DFT results

crystal	symmetry	system	functional	remark	result
non-crystalline HfO2 carrying 6.7 fluorine atoms per nm² of surface	-	surface Hf atom (bonded to 4 O and 2 F, and to O of the adsorbate; 3.4 Å below the adsorbate-free surface's top heavy atom) beside reacted MoO2Cl2 (split into ClMoO2 (on Hf and O) and Cl (on Hf)), coverage 0.84 per nm²	r²SCAN ΔSCF on r²SCAN+rVV10 geometries	its lab check passed, but had no case like this; one small patch, and a learned potential made the glass; the surface is metastable, as it has a lower form; other products may be lower; less sure for a transition metal in a compound	XPS chemical shift of Hf 4f7/2 from the substrate component 0.84 eV; initial-state contribution to the substrate-referenced hafnium 4f7/2 binding-energy shift 0.71 eV; final-state (screening) contribution to the Hf 4f7/2 binding energy shift from the substrate line 0.13 eV
clean (111) surface of copper	-	reaction [C6H4N3]* + Ru(tmm)(CO)3 → [C6H4N3]Ru(tmm)(CO)2* + CO (Ru(tmm)(CO)3 = tricarbonyl(trimethylenemethane)ruthenium) at a full inhibitor layer of benzotriazole (bound by benzotriazole → C6H4N3* + ½ H2; 4.7 per nm²), less one molecule per cell,, 1.48 nm² cell, gas at 10 Pa	transition-state theory on rev-vdW-DF2//r²SCAN+rVV10	not checked against measurements; with estimated vibrations	activation energy of the reaction from the adsorbed state, from the local Arrhenius slope at 250 °C 2.31 eV; log10 of the rate constant from the adsorbed state in s⁻¹ at 250 °C -9.3; log10(k_−1/s⁻¹) for the reverse step at 250 °C 2.4; EA (Arrhenius) for volatile product desorption at 250 °C 0.74 eV; decadic logarithm of the rate constant for release of the gaseous product from the surface in s⁻¹ at 250 °C 6.9; log10 of the probability of reaction per gas-surface collision at 250 °C -23.4
La on Si's site in a stack of amorphous SiO2 between TiN(001) electrodes with 1.7 more O per nm²	-	9.8 Å from the electrode's outer plane at interface 2, in the amorphous SiO2, at a site bonded to 4 O, 8.6×10¹³ per cm²	LAK	one site in one model; includes another atom's leaving its site; includes a wider rearrangement of the stack; not checked against measurements	formation energy at the electrode's Fermi level (against double hcp La and Si) -1.50 eV
WF6 on hydroxylated β-Ga2O3(010) with 5.8 nm⁻² terminal and 5.8 nm⁻² bridging OH	-	coverage 0.73 per nm², intact	RPBE-D3//r²SCAN+rVV10	not checked against measurements; at best metastable, as a reacted form is lower in r2SCAN+rVV10; a bond of the surface opens	adsorption energy (negative if bound) -0.26 eV
D022 Al3Ta	I4/mmm	r2SCAN structure	LAK	-	G/A (ballistic) across (001) 0.147 ×10¹⁵ S/m²; G/A (ballistic) across (100) 0.128 ×10¹⁵ S/m²; G/A (ballistic) across (110) 0.125 ×10¹⁵ S/m²; G/A (ballistic) across (101) 0.136 ×10¹⁵ S/m²; G/A (ballistic) across (111) 0.130 ×10¹⁵ S/m²
gaseous Mo(OH)4	-	name: tetrahydroxomolybdenum	ωB97X-D3(BJ)	-	net atomic charge of molybdenum in the Hirshfeld scheme 0.87 e; Hirshfeld charge of the least positive hydroxo (OH) ligand -0.25 e; most positive Hirshfeld (stockholder) charge on a coordinated OH group -0.20 e; Hirshfeld spin density on Mo 1.65; lowest integrated spin density on one hydroxyl ligand (Hirshfeld partitioning) 0.07; highest Hirshfeld fragment spin population among the hydroxido ligands 0.15
gaseous Zn(OH)(dmap)	-	name: (1-dimethylamino-2-propoxo)(hydroxo)zinc	PBE0-D3(BJ)//ωB97X-D3(BJ)	not checked against measurements; the ion is at best metastable	negative-ion vertical detachment energy 1.05 eV
surface reaction SiH3N(CH3)2_ads → N(CH3)2_ads + SiH3_ads on NiSi2(111), Si termination	-	-	harmonic transition-state theory on rev-vdW-DF2	this method missed its lab check on barriers; only an estimate, as no saddle converged	log₁₀ of the forward rate constant kf (s⁻¹) at 200 °C 9.1; log₁₀ of the forward rate constant kf (s⁻¹) at 300 °C 9.7; log₁₀ of the forward rate constant kf (s⁻¹) at 400 °C 10.1; log10 of the reverse rate constant in s⁻¹ at 300 °C, per site at unit coverages 3.4; log10 of the reactive sticking probability at 300 °C -1.0